Computed values

PBEsol gives Mg2SeTe [R-3m] (-1.6% biaxial strain in the (0001) plane) a calculated band-gap energy of 0.35 eV.